Simulation summary

We ran r2SCAN + Boltzmann transport with a constant relaxation time on orthorhombic HfSb in #63 (relaxed using the r2SCAN functional, a the shortest axis and c the longest) (remark: this method missed its lab check on Hall coefficients for a constant mean free path; the mean Hall coefficient's sign depends on the scattering that is assumed) and found that its initial slope dρ_H/dB of the ordinary Hall resistivity for B ∥ a at 295 K (negative if electron-like) is -3.32 ×10⁻¹⁰ m³/C, its low-field Hall coefficient R_0 for H ∥ b at T = 295 K is 5.47 ×10⁻¹⁰ m³/C, its low-field ordinary Hall coefficient R_H at 295 K for B ∥ c is -4.28 ×10⁻¹⁰ m³/C and its direction-averaged ordinary low-field Hall coefficient R_H at 295 K (negative for electrons) is -0.712 ×10⁻¹⁰ m³/C.

We ran r²SCAN on a Ga atom (bonded to 4 O; 2.26 Å from the defect) at interstitial H (charge -1; as a hydroxyl; nearest metals Ga at 2.3 Å, Ga at 2.3 Å, Zn at 2.4 Å, Zn at 2.5 Å and In at 3.2 Å) in amorphous InGaZnO4 cooled from the melt at 270 K/ps (remark: such values missed their lab check; a learned potential made the glass; metals trap two of the electrons, and in HSE06 such forms are almost never as stable as charge +1; includes a lasting rearrangement of the glass; the sign means little, as η is near 1) and found that its ⁷¹Ga quadrupolar coupling constant C_Q is -17.3 MHz and its quadrupolar asymmetry parameter η_Q is 0.97.

We ran r2SCAN molecular dynamics on one impact of a neutral 5 eV Ar atom on graphite(0001) surface (target at 0 K, bombarded at 60° to the normal, line of incidence 1.42 and 1.17 Å from two C atoms in the top surface plane, depth zero at the highest host atom, negative on the vacuum side) (remark: one trajectory, not a mean) and found that its depth of the impinging particle after 72.8 fs of simulation time is -2.26 Å, its depth of the impinging particle after 88.4 fs of simulation time is -2.38 Å, its depth of the impinging particle after 104 fs of simulation time is -2.60 Å, its depth of the impinging particle after 119.6 fs of simulation time is -2.85 Å, its depth of the impinging particle after 150.7 fs of simulation time is -3.38 Å and its depth of the impinging particle after 166.3 fs of simulation time is -3.65 Å.

When Hf0.5Zr0.5O2:Cd (Pca2₁, 3.12% cation-site substitution, 1.56% of O sites vacant for charge balance) (zero stress, one Zr16Hf15CdO63 special quasirandom structure (SQS)) is calculated with GGA-PBEsol (remark: not checked against measurements), the orientationally averaged ε_∞ is 5.31.

When aqueous Si-O scission with HF as the etching species (SiF3-OSi(OH)F2 cluster for SiO2) (microsolvated by 3 extra waters, 1 mol/L etchant, associative route) is calculated with ωB97M-V/SMD//B3LYP-D4 (remark: this method missed its lab check; the change with temperature is unreliable), the Gibbs free energy barrier at 80 °C (largest rise from the reactants or any preceding minimum) is 31.5 kJ mol⁻¹ and the log10 of the Eyring rate constant per bond (s⁻¹) at 80 °C and 1 M etchant is 8.2.

When MoOCl4 adsorbed on a-HfO2 slab with 6.7 surface OH per nm² (1.19 nm² of surface per supercell) is calculated with r2SCAN+rVV10 (remark: includes a rearrangement of the surface; one patch of a glass that a learned potential made), the shortest distance from the molecule's Mo to the surface's O is 1.84 Å, the shortest distance from the molecule's Cl to the surface's Hf is 2.86 Å, the shortest distance from the molecule's Cl to the surface's H is 1.96 Å, the maximum fractional increase in the molecule's Mo-Cl bond length upon adsorption is 14 % and the net Bader charge of the adsorbed molecule is -0.47 e.

When gas-phase Ta(SiCl3)Cl4 fragmentation yielding TaCl4 and SiCl3 is calculated with PBE0-D3(BJ)//ωB97X-D3(BJ) (remark: not checked against measurements), the 0 K bond dissociation energy is 1.94 eV.

When the reaction PH3 → PH2* + H* (with the H going to the surface's O, opening one of the surface's Si-O bonds) on dried a-SiO2 substrate with strained Si exposed at the surface and free OH at 1.4 groups/nm² (at a gas pressure of 10 Pa, in a 1.45 nm² simulation cell) is calculated with transition-state theory on r2SCAN+rVV10 (remark: this method missed its lab check on sticking probabilities; one patch of a glass that a learned potential made; the product can fall back, so it assumes a further step that takes 1 s; the slab has a lower form), the log10 of the net rate per site in s⁻¹ at 150 °C, ignoring competing reactions is -3.6, the log10 of the net rate per site in s⁻¹ at 250 °C, ignoring competing reactions is -2.7, the log10 of the net rate per site in s⁻¹ at 350 °C, ignoring competing reactions is -2.8 and the log10 of the net rate per site in s⁻¹ at 450 °C, ignoring competing reactions is -3.9.

We ran transition-state theory on ωB97M-V//r2SCAN+rVV10 on FC6H4NH2 adsorbed on a-Al2O3 slab with 7.2 surface OH per nm² (at a gas pressure of 10 Pa, in a 1.11 nm² simulation cell) (remark: not checked against measurements; one patch of a glass that a learned potential made; the slab has a lower form) and found that its log10 of the fractional coverage of physisorbed or chemisorbed intact molecules in equilibrium with the gas at 250 °C, not counting reactions is -0.6.

When NiCuSb2 in P-3m1 is calculated with PBEsol + Boltzmann transport (remark: the same calculation in r2SCAN missed its lab check), the a-axis phonon-limited resistivity at 673 K is 17.5 uOhm cm, the electrical resistivity due to phonon scattering at 673 K, current along c is 29.4 uOhm cm and the ρ_ph,avg at 673 K (average over directions) is 20.3 uOhm cm.

We ran LAK ΔSCF on r2SCAN geometries on an O atom (of a hydroxyl; neighbours In at 2.24 Å (which has 5 O), In at 2.29 Å (6 O), In at 2.34 Å (6 O); H at 0.974 Å; 0.97 Å from the defect) at interstitial H (charge +1; as a hydroxyl; nearest metals In at 2.6 Å, In at 2.7 Å, In at 2.8 Å, Ga at 3.0 Å and In at 3.2 Å) in amorphous In-Ga-Zn-O (In:Ga:Zn = 10:1:1) (remark: a learned potential made the glass; without the cell's charged background, about 0.2 eV higher per unit of positive charge) and found that its O 1s core-level binding energy shift relative to the O average in the defect-free film is 2.48 eV.

We ran RPBE on r2SCAN geometries on Nb substituting for Ru at the (10-11) coherent twin boundary in hexagonal elemental ruthenium in #194 (remark: not checked against measurements; the reference site may not be converged) and found that its segregation energy at the smaller site in the fault plane (negative = bound) is 0.195 eV and its minimum segregation energy among sites near the fault, negative if attractive is -0.361 eV.

When the reaction Rh(cod)Cp(g) + 69/2 H2O2(g) → Rh(s) + 13 CO2(g) + 43 H2O(g) (cod: 1,5-cyclooctadiene) is calculated with ωB97M(2) with measured sublimation enthalpies (remark: the same calculation in ωB97M-V missed its lab check), the ΔH(298 K) of reaction is -114.35 eV.

We ran HSE06 ΔSCF on r2SCAN+rVV10 geometries on a Hf atom (in C11H24HfN3; bonded to 3 N and 5 C, and to O of the surface) of reacted HfCp(NMe2)3 (turned into C11H24HfN3 (with H from the slab, on O)) on hydroxylated anatase TiO2(001) surface (4.7 terminal OH/nm²) (0.78 nm⁻² coverage) (remark: its lab check passed, but had no case like this; the real surface's full reconstruction is left out; its calibration, in a metal, may not carry over; other products may be lower; less sure for a transition metal in a compound) and found that its Hf 4f7/2 XPS binding energy referred to the vacuum level of the surface before adsorption and calibrated to a single measured peak is 20.84 eV.

We ran HSE06 on r2SCAN geometries on an In atom (bonded to 6 O; 3.74 Å from the defect) at an O vacancy (charge +2; the missing O was bonded to 3 In and 1 Zn; nearest metals In at 2.1 Å, Zn at 2.1 Å, In at 2.3 Å, In at 2.7 Å and In at 3.3 Å) in amorphous In-Ga-Zn-O (In:Ga:Zn = 2:1:2) (remark: such values missed their lab check, which had only other elements; a learned potential made the glass) and found that its ¹¹⁵In quadrupole coupling C_Q (eQV_zz/h) is 190 MHz.

We ran B3LYP-D4/C-PCM on IM2 along the aqueous-phase pathway for Si–N bond breaking by the H2F3⁻ anion in the Si(OH)3-N(SiH3)2 cluster model of silicon nitride (3 further explicit waters, etchant at 1 mol/L, associative path; at this point: adduct) and found that its r(Si–N_leaving) is 2.149 Å, its Si–F distance to the incoming group is 1.686 Å and its angle of the new bond relative to the bond to the leaving group is 176 degrees.

When an unsupported 5-cation-layer (111) slab cleaved from ferroelectric o-Hf0.5Zr0.5O2 (Pca21) (polarization along c, Hf and Zr on alternating planes, (1×2) surface cell of 91 Å² with 1 OH⁻ bound to the positive side and 1 H⁺ to the negative side) is calculated with PBEsol on r2SCAN+rVV10 geometries (remark: not checked against measurements; sensitive to the arrangement of H), the E_vac at the face with positive polarisation charge referenced to E_vac at the face with negative polarisation charge is -0.64 eV.

We ran DLPNO-CCSD(T)/CBS//B3LYP-D4 plus ωB97M-V/SMD solvation on the aqueous Si-Si cleavage reaction between NH3 and the Si(OH)3-SiH3 cluster model of silicon (microsolvated by 3 extra waters, 1 mol/L etchant, associative route) (remark: this method missed its lab check) and found that its product-complex free energy at 25 °C, referenced to the free reactants is -62.9 kJ mol⁻¹.

When gaseous SiH2(PH3) (name: dihydrido(phosphine)silicon) is calculated with r2SCAN-D4//ωB97X-D3(BJ) (remark: not checked against measurements), the ionization energy without geometry relaxation is 7.93 eV, the IP_ad is 7.29 eV, the adiabatic electron affinity (EA_a) is 0.30 eV and the anion VDE is 1.05 eV.

We ran rev-vdW-DF2//r2SCAN+rVV10 on EtOH adsorbed on bare wurtzite ZnO(10-10) (molecularly adsorbed at 0.75 per nm²) and found that its ΔE_ads (negative means binding) is -1.37 eV.

When the [010]-tilt symmetric (103) grain boundary in MoSi2 (C11b structure) is calculated with r²SCAN (remark: not checked against measurements), the grain boundary formation energy is 0.788 J/m2 and the excess volume per area, ΔV/A is 0.00 Å.

When wurtzite AlN with Mg on 16.7% of the cation sites and Ta on 8.33% of the cation sites ((0001) film at -3% biaxial strain, one quasi-random Al36Mg8Ta4N48 cell, lowest unconstrained path found for polarization reversal in 48 formula units) is calculated with HSE06 on r2SCAN+rVV10 geometries, the theoretical band-gap energy (at the transition state) is 2.97 eV.

We ran ωB97M-V//ωB97X-D3(BJ) on the gas-phase dissociative electron attachment e⁻ + IrCl2(NH2) → IrCl(NH2) + Cl⁻ (remark: not checked against measurements; includes a large, rough spin-orbit shift; a ground state's spin is unsure) and found that its thermodynamic threshold energy at 0 K is -0.50 eV.

We ran RPBE on Si2H6 adsorbate on the clean (0001) surface of cobalt (coverage 1.19 per nm², reacted: split into Si2H4 (on Co) and 2 × H (on Co), 2 Si-H bonds opened) (remark: the same calculation in r2SCAN+rVV10 missed its lab check; other products may be lower) and found that its adsorption energy of the reacted state relative to the gas-phase molecule (negative if exothermic) is -2.44 eV.

When the acid hydrolysis of the Si–Cl bond in SiH2(SiH3)–Cl (a cluster model of halogen-etched silicon) by H3O⁺ in aqueous solution (microsolvated by 3 extra waters, 1 mol/L etchant, associative route) is calculated with DLPNO-CCSD(T)/CBS//B3LYP-D4 plus ωB97M-V/SMD solvation (remark: this method missed its lab check; the change with temperature is unreliable; probably too high, as the hydronium must stay beside the bond), the log10 of the Eyring rate constant per bond (s⁻¹) at 80 °C and 1 M etchant is -0.3 and the log10 of the Eyring rate constant per bond (s⁻¹) at 160 °C and 1 M etchant is 0.3.

When tetragonal (P42/nmc) Hf0.5Zr0.5O2 co-doped with 12.5 at.% La and 12.5 at.% Nb (cation basis) (zero stress, one Hf12Zr12La4Nb4O64 special quasirandom structure (SQS)) is calculated with r2SCAN+rVV10 (remark: the tetragonal cell is distorted, and is tetragonal only on average), the mean Born charge of lanthanum is 4.30 e, the mean Born charge of hafnium is 5.36 e, the mean Born charge of zirconium is 5.43 e, the mean Born charge of niobium is 5.97 e and the mean Born charge of oxygen is -2.66 e.

We ran PBE0-D3(BJ) on the gas-phase reaction ZrF3(OH) → ZrF2(OH) + F and found that its length of the Zr-F bond to the dissociating ligand before dissociation is 1.901 Å, its sum of Wiberg-Mayer bond orders to the leaving ligand is 0.82, its relaxed force constant of the cleaved bond, before cleavage is 392 N/m, its Q_Bader(L), L = leaving ligand, reactant geometry is -0.71 e and its electronic bond dissociation energy without fragment relaxation is 664 kJ mol⁻¹.

When polar orthorhombic (space group No. 29) Hf0.5Zr0.5O2 with Ca on 3.12% of cation sites, compensating V_O on 1.56% and uncompensated V_O on 1.56% of O sites (fully relaxed, one Zr16Hf15CaO62 SQS, lowest unconstrained polarization switching pathway found for 32 f.u.) is calculated with HSE06 on r2SCAN+rVV10 geometries (remark: not checked against measurements; the saddle is unconfirmed; a path that begins at a vacancy wasn't tried), the energy barrier for polarization reversal is 40.2 meV per formula unit.

We ran rev-vdW-DF2 on the elementary step Cp2ScCl_ads + Al(C2H5)2_ads → Cp2Sc_ads + Al(C2H5)2Cl_ads on the Al/Sc-terminated (111) facet of Al3Sc (remark: this method missed its lab check; the path may rise further; only an estimate, as no saddle converged) and found that its energy barrier measured from the isolated adsorbed reactants is 0.53 eV.

We ran ωB97M-V/SMD//B3LYP-D4 on neutral In–O bond hydrolysis in In(OH)F(H2O)–OIn(OH)2(H2O) (In2O3 cluster model) in water (3 extra explicit H2O, pure water, hydrolysis reaction) (remark: this method missed its lab check; the change with temperature is unreliable; the metal has fewer neighbors than in many solids, so may react far more easily than its film; the metal may hold too few waters; ωB97M-V's barriers on metals are below measured ones; forms with a further bridge, which can be much lower, were left out) and found that its Gibbs free energy barrier at 80 °C (largest rise from the reactants or any preceding minimum) is 47.0 kJ mol⁻¹, its log10 of the per-bond transition state theory rate in s⁻¹ at 80 °C in pure H2O is 5.9, its Gibbs free energy barrier at 160 °C (largest rise from the reactants or any preceding minimum) is 48.1 kJ mol⁻¹ and its log10 of the per-bond transition state theory rate in s⁻¹ at 160 °C in pure H2O is 7.1.

We ran r2SCAN+rVV10 on the band of the skeletal bend at CH bonded to two C and Hf (mixed with the bend of CH bonded to two C and Hf; 2 modes per cell) at the reacting site after the step N-H* + Hf(MeCp)2Me(OMe) → N-Hf(MeCp)2(OMe)* + CH4 on β-Si3N4(0001) with 6.0 NH2 and 6.0 NH per nm² (1.5 nm² cell) (remark: not checked against measurements; the product may have lower forms) and found that its IR band intensity per simulation cell (electric field along the surface normal) is 12 km/mol.

We ran PBE0-D3(BJ)/SMD//B3LYP-D4 on germanium Ge-Ge bond oxidation (aqueous, oxidizer H2O2, cluster model Ge(OH)3-GeH3) (multistep oxidation in 1 M etchant with 3 extra explicit solvent waters) (remark: this method missed its lab check; in ωB97M-V/SMD it lies below a neighboring minimum, so is no barrier from that side) and found that its first transition-state Gibbs energy referenced to infinitely separated reactants (germanium–oxygen bond formation and 2 hydrogen transfers, 25 °C) is 72.0 kJ mol⁻¹.